{"compound": "2H-SiC", "space_group": "P63mc", "system": "started as wurtzite", "method": "PBEsol", "remark": "doubtful: it includes the strain energy of another functional's geometry", "energy difference ΔE with respect to the P3m1 phase [meV/atom]": 2.98}